* HfZrO4 in No. 7, hydrogen-hydrogen pair (H_i–H_i), atomically ordered alloy, global-minimum geometry for each charge state q: r²SCAN (remark: not checked against measurements) relaxation volume ΔV_rel of the 0 charge state 5.4 Å³, formation energy sensitivity to equibiaxial tensile strain in the (001) plane for the defect with charge 0, ∂E_form/∂ε -118 meV/%, slope of defect formation energy vs. axial tensile strain, uniaxial stress in the [100] direction, q = 0 -27 meV/%
* Ru(0001) (clean surface), TiCl4 adsorbed on a full inhibitor layer of butanethiol (bound by BuSH → C4H9S* + ½ H2; 5.7 per nm²), 1.57 nm² slab cell, gas phase at 10 Pa: transition-state theory on rev-vdW-DF2//r2SCAN+rVV10 (remark: not checked against measurements; with estimated vibrations) log10 of the equilibrium site occupancy (fraction of sites) by the intact molecule at 250 °C, neglecting reactions -7.4